Within DFT (LDA), Cs<sub>2</sub>CdSnTeSe<sub>3</sub> (Cmc2<sub>1</sub>, No. 36) (remark: doubtful: it includes the strain energy of another functional's geometry) is found to have a ΔE relative to the Cm configuration of -5.490 meV atom⁻¹.
Na<sub>2</sub>CdSiSeS<sub>3</sub> (Cmm2, No. 35) was studied in DFT-HSE06, where its ΔE relative to the Cm configuration equals 1.468 meV atom⁻¹.
Within DFT-HSE06, Sc<sub>4</sub>AsTeSe<sub>3</sub> (P-1, No. 2) (ordered P-1 structure with 39% unlike-atom pairs) (remark: doubtful: it includes the strain energy of another functional's geometry) is found to have a ΔE relative to the Cm configuration of -9.855 meV atom⁻¹.
Co<sub>2</sub>NiIr<sub>2</sub>Al<sub>5</sub> (P-1, No. 2) (P-1 atomic arrangement) was studied in HSEsol (remark: doubtful: it includes the strain energy of another functional's geometry), where its ΔE relative to the Cm configuration equals 79.40 meV atom⁻¹.
Within DFT-r2SCAN, HfZrS<sub>2</sub>Se<sub>2</sub> (P1, No. 1) (remark: doubtful: it includes the strain energy of another functional's geometry) is found to have a ΔE relative to the Cm configuration of 0.055 meV atom⁻¹.
Ge<sub>2</sub>Bi<sub>2</sub>Te<sub>5</sub> (P1, No. 1) (ordered P1 structure with 56% unlike-atom pairs) was studied in DFT (LDA) (remark: doubtful: it includes the strain energy of another functional's geometry), where its ΔE relative to the Cm configuration equals 0.185 meV atom⁻¹.
Si<sub>2</sub>SSe<sub>3</sub> (C2/m, No. 12) (ordered C2/m structure with 50% unlike-atom pairs) was studied in PBEsol+D3(BJ) (remark: doubtful: it includes the strain energy of another functional's geometry), where its ΔE relative to the Cm configuration equals 0.326 meV atom⁻¹.
FeCo<sub>3</sub>Pd (P-1, No. 2) (ordered P-1 structure with 75% unlike-atom pairs) was studied in HSE12 (remark: doubtful: it includes the strain energy of another functional's geometry), where its ΔE relative to the Cm configuration equals 20.80 meV atom⁻¹.
Within DFT-r2SCAN, In<sub>2</sub>AsP (Pmc2<sub>1</sub>, No. 26) is found to have a ΔE relative to the Cm configuration of -2.228 meV atom⁻¹.
Within TM, NaZnCdInS<sub>4</sub> (P1, No. 1) (ordered P1 structure with 80% unlike-atom pairs) (remark: doubtful: it includes the strain energy of another functional's geometry) is found to have a ΔE relative to the Cm configuration of 5.735 meV atom⁻¹.
ZrTi<sub>3</sub>B<sub>2</sub> (P1, No. 1) (ordered P1 structure with 46% unlike-atom pairs) was studied in DFT-HSE06 (remark: doubtful: it includes the strain energy of another functional's geometry), where its ΔE relative to the Cm configuration equals 1.336 meV atom⁻¹.
Within r2SCAN0, Al<sub>2</sub>Ga<sub>2</sub>N<sub>2</sub>PAs (Amm2, No. 38) (ordered Amm2 structure with 67% unlike-atom pairs) (remark: doubtful: it includes the strain energy of another functional's geometry) is found to have a ΔE relative to the Cm configuration of -4.144 meV atom⁻¹.
NaLi<sub>3</sub>O<sub>4</sub> (P1, No. 1) (P1 atomic arrangement) was studied in DFT (LDA) (remark: doubtful: it includes the strain energy of another functional's geometry), where its ΔE relative to the Cm configuration equals -26.18 meV atom⁻¹.
Sc2AlNbO7 (C2/m) (C2/m order with 0% unlike pairs) was studied in optPBE-vdW, where its ΔE relative to the Cm configuration equals 78.97 meV atom⁻¹.
BaSrY2O5 (P-1) (P-1 order with 0% unlike pairs) was studied in DFT-r2SCAN, where its ΔE relative to the Cm configuration equals -3.825 meV atom⁻¹.
Na<sub>2</sub>BaSrB<sub>2</sub>O<sub>6</sub> (C2/m, No. 12) (ordered C2/m structure with 60% unlike-atom pairs) was studied in DFT-r2SCAN, where its ΔE relative to the Cm configuration equals -2.463 meV atom⁻¹.
Hf<sub>2</sub>NbVN<sub>4</sub> (P-1, No. 2) (ordered P-1 structure with 80% unlike-atom pairs) was studied in r2SCAN+SOC (remark: doubtful: it includes the strain energy of another functional's geometry), where its ΔE relative to the Cm configuration equals -4.995 meV atom⁻¹.
Within BEEF-vdW, TaV<sub>3</sub>B<sub>4</sub> (Pm, No. 6) (remark: doubtful: it includes the strain energy of another functional's geometry) is found to have a ΔE relative to the Cm configuration of -4.953 meV atom⁻¹.
Within r2SCAN+D3(BJ)-ATM, ZrTa<sub>3</sub>Pt<sub>2</sub>Ge<sub>4</sub> (P-1, No. 2) (remark: doubtful: it includes the strain energy of another functional's geometry) is found to have a ΔE relative to the Cm configuration of -7.756 meV atom⁻¹.
Within HSEsol, Au<sub>4</sub>Ag<sub>3</sub>CdIn (P-1, No. 2) (ordered P-1 structure with 67% unlike-atom pairs) (remark: doubtful: it includes the strain energy of another functional's geometry) is found to have a ΔE relative to the Cm configuration of -0.777 meV atom⁻¹.
HfTaNbWSi<sub>2</sub> (Ama2, No. 40) was studied in r2SCAN+rVV10 (remark: doubtful: it includes the strain energy of another functional's geometry), where its ΔE relative to the Cm configuration equals 0.288 meV atom⁻¹.
Within DFT (LDA), Sn<sub>2</sub>S<sub>3</sub>Se (P-1, No. 2) (remark: doubtful: it includes the strain energy of another functional's geometry) is found to have a ΔE relative to the Cm configuration of -1.995 meV atom⁻¹.
CaMgAg<sub>3</sub>AuIn<sub>2</sub> (R3m, No. 160) (ordered R3m structure with 17% unlike-atom pairs) was studied in rMS-RPBEl (remark: doubtful: it includes the strain energy of another functional's geometry), where its ΔE relative to the Cm configuration equals -9.571 meV atom⁻¹.
K<sub>2</sub>SrZn<sub>2</sub>Se<sub>3</sub>S (P1, No. 1) (ordered P1 structure with 41% unlike-atom pairs) was studied in SevenNet-0 (machine-learned potential), where its ΔE relative to the Cm configuration equals -4.110 meV atom⁻¹.
AlGa3TeSeS2 (#1) (P1 atomic arrangement with 50% mixed pairs) was studied in DFT (LDA) (remark: doubtful: it includes the strain energy of another functional's geometry), where its ΔE relative to the Cm configuration equals 14.53 meV atom⁻¹.
Ag2HgSnS3Se (Pm) was studied in WC (remark: doubtful: it includes the strain energy of another functional's geometry), where its ΔE relative to the Cm configuration equals 76.00 meV atom⁻¹.
Mg2Cd2ZnS5 (P1) (P1 order with 50% unlike pairs) was studied in DFT-PBEsol, where its ΔE relative to the Cm configuration equals 1.546 meV atom⁻¹.
Sn<sub>3</sub>Ge<sub>3</sub>SeS<sub>3</sub>Te<sub>2</sub> (P1, No. 1) (ordered P1 structure with 50% unlike-atom pairs) was studied in DFT (LDA) (remark: doubtful: it includes the strain energy of another functional's geometry), where its ΔE relative to the Cm configuration equals -0.265 meV atom⁻¹.
Ag<sub>3</sub>AuSb<sub>4</sub>Te<sub>4</sub> (P-1, No. 2) (ordered P-1 structure with 33% unlike-atom pairs) was studied in DFT-HSE06 (remark: doubtful: it includes the strain energy of another functional's geometry), where its ΔE relative to the Cm configuration equals 1.316 meV atom⁻¹.
MoWCoNi<sub>2</sub>Si<sub>4</sub> (C2, No. 5) (ordered C2 structure with 0% unlike-atom pairs) was studied in SevenNet-l3i5 (machine-learned potential), where its ΔE relative to the Cm configuration equals 0.365 meV atom⁻¹.
Within r2SCAN-L, Li<sub>2</sub>HgGeS<sub>3</sub>Se (Cc, No. 9) (remark: doubtful: it includes the strain energy of another functional's geometry) is found to have a ΔE relative to the Cm configuration of 11.74 meV atom⁻¹.
W2AlInS8 (C2/m) (C2/m order with 0% unlike pairs) was studied in DFT-PBEsol, where its ΔE relative to the Cm configuration equals 8.109 meV atom⁻¹.